Formula & Symmetry & System & Functional & Remark & Result \\
\hline
substitutional chlorine impurity (Cl_O) in an amorphous oxide of In and Zn in the atomic ratio 1:2 & - & mean over sites & HISS & a learned potential made the glass; not checked against measurements; some of its traps are shallow in r2SCAN, and may ionise in a larger cell & transition level below conduction band (+1/-1) -0.57 eV \\
the aqueous reaction Si(OH)3(N(CH3)(SiH3)) + HF → SiH3(NHCH3) + SiF(OH)3 & - & undissociated molecules at 1 mol/L in pure water, no explicit solvent & LC-ωPBE-D3(BJ)/SMD//B3LYP-D4 & checked against only a few measurements; the continuum hydrates HF too weakly & Gibbs energy of reaction at 25 °C -74.0 kJ/mol \\
substitutional N on an O site with added H near the amorphous SiO2/amorphous InGaZnO4 interface & - & 1.3 Å into the amorphous SiO2 from interface 1 & HSE06 & one site in one model; the passivant doesn't stay bonded at the defect; not checked against measurements & binding energy (positive if bound) relative to a free H atom (charge +1 before and after) 4.52 eV; binding energy (positive if bound) relative to a free H atom (Fermi level at the VBM of amorphous InGaZnO4) 4.52 eV \\
H3PO4-mediated hydrolytic cleavage of the silicon–hydrogen bond of Si(SiH3)2(OH)-H (a molecular model of silicon) in water & - & 3 further explicit waters, etchant at 1 mol/L, associative path & ωB97M-V/SMD//B3LYP-D4 & this method missed its lab check & Gibbs energy barrier at 25 °C (largest rise from the reactants or any minimum reached first) 107.5 kJ/mol; log10 of the Eyring rate per bond in s⁻¹ (25 °C, 1 mol/L of etchant) -6.0; log10 of the second-order Eyring rate constant per bond in L mol⁻¹ s⁻¹ (25 °C, dilute limit) -6.0 \\
wurtzite ZnO & P63mc & (Li_i + Ag_Zn) complex, charge 0, Cs symmetry & r2SCAN & - & mean distance from Li to 2 O neighbours (for the defect's Li) 1.823 Å; net spin moment 0 μB \\
bixbyite In2O3 & Ia-3 & Te on O's site, net spin 1 μB at charge +1 and 0 μB at charge 0 & DD-r2SCAN & one charge is never the lowest (negative U) & mass-weighted displacement ΔQ between the charge states (+1/0) 6.20 amu^½ Å; largest displacement of an atom between the charge states (+1/0) 0.38 Å \\
(101)-oriented alpha-cristobalite SiO2 with 4.9 Q3 Si-OH surface sites per nm² & - & loss peak (mostly the O-H stretch of weakly hydrogen-bonded OH bonded to Si) in the infrared difference spectrum (after less before, reacting groups only, field normal to the surface, 20 cm-1 line width) of the step O-Ru(C5H5)* + H2O → O-Ru(OH)* + CpH (earlier: RuCp2 binds at O-H and loses Cp as CpH), 1.6 nm² cell & r2SCAN+rVV10 & such values missed their lab check in r2SCAN+rVV10; the product may have lower forms & harmonic wavenumber 3669 cm-1 \\
InGaZnO4 (amorphous, initially bare) after HCl adsorption to a surface coverage of 7.7 per square nanometer & - & removal of one surface atom as H2O(g), 1.16 nm² cell & rev-vdW-DF2//r2SCAN+rVV10 & not checked against measurements; a rebuilt layer, which a real surface needn't reach; an upper bound; one patch of a glass that a learned potential made & removal energy (at the easiest site found, with any ligands taken from the surface) 1.28 eV \\
amorphous mixed oxide of indium, gallium and zinc in the atomic proportions 1:2:1 & - & O atom (bonded to 3 Ga; 3.02 Å from the defect) at an O vacancy (charge +2; the missing O was bonded to 1 In and 2 Ga; nearest metals Ga at 2.1 Å, Ga at 2.3 Å, In at 3.2 Å, In at 3.4 Å and Ga at 3.5 Å) & LAK on r2SCAN geometries & such values missed their lab check; a learned potential made the glass; the structure isn't a minimum in HSE06; includes a lasting rearrangement of the glass & quadrupole coupling C_Q of ¹⁷O 4.62 MHz \\
Cu & Fm-3m & W randomly substituted for Cu, 5.8 per 100 lattice sites, atoms at rest, averaged over directions & LDA + Kubo-Greenwood on PBEsol geometries & - & residual resistivity 91.9 μΩ cm; residual resistivity per defect concentration 16 μΩ cm per % of sites \\
3-atom Rh cluster on the clean TiSi2 (C54) (001) surface & - & lowest form found, including any reaction with the surface & r2SCAN+rVV10 & this method missed its lab check; may include a change of the surface itself; it reacts with the surface, and a lower structure may well be missing; the thin slab distorts; the surface is metastable, as it has a lower form & binding energy per atom against isolated adatoms (positive if bound) 0.11 eV; energy per atom relative to the bulk metal -2.06 eV; binding energy per atom against free atoms (positive if bound) 7.84 eV \\
2H-MoS2 & P63/mmc & Ti on Mo's site next to interstitial H, 2H polytype, at the measured lattice, charge -1, Cs symmetry, local vibrational mode: the highest of 3, mainly a stretch of S-H & HSE06 & the structure may be metastable in r2SCAN & harmonic wavenumber 2580 cm-1 \\
wurtzite GaN & - & (Zn_Ga + Be_Ga) complex, in its lowest form at each charge & DD-r2SCAN & the pair may not be bound; not checked against measurements & transition level above valence band (-1/-2) 1.35 eV; pressure coefficient of the transition level's height above the valence band (-1/-2) -1 meV/GPa; pressure coefficient of the transition level's depth below the conduction band (-1/-2) 38 meV/GPa \\
single W atom on freestanding pristine monolayer 1T-PtS2 & - & - & HSE06+rVV10 on r2SCAN+rVV10 geometries & not checked against measurements; assumes that the spin changes freely; at its deepest site the atom has taken the place of one Pt, which it pushed off & barrier to pass through the sheet from its deepest site 2.05 eV \\
clean TiN(100) & - & etch step *Ti + *NH2 + HCl(g) → *Ti-Cl + NH3(g) (HCl turning NH2 into NH3; once the site has reacted with 2 HCl), 1.16 nm² cell & RPBE//r2SCAN+rVV10 & not checked against measurements; other bonds change too & reaction energy (from the separated reactants to the separated products, at the best site found) -1.41 eV \\
bare anatase TiO2(101) & - & reaction Zr(NMe2)4 → Zr(NMe2)3* + NMe2* (dissociative adsorption), 1.16 nm² cell & r2SCAN+rVV10 & - & length of the new Zr-O bond in the product 2.05 Å; length of the new N-Ti bond in the product 1.92 Å \\